Simulation summary

CuSiSr (No. 187); SevenNet-0 (machine-learned potential); average volume per atom: 23.0 Å3/atom
AuIn₂Pd (No. 123), at 10 GPa; PBEsol+SOC; density of states N(E) averaged over approximately E_F ± 0.2 eV: 0.248 states/eV per atom; ⟨v_F⟩: 10.85 10⁵ m/s